Within r2SCAN, Mn3Sr2Sb2O2 in I4/mmm is found to have a cell volume per atom of 19.9 Å³/atom. Within r2SCAN, Fe3Ca2As4 in Ibam is found to have a cell volume per atom of 19.5 Å³/atom.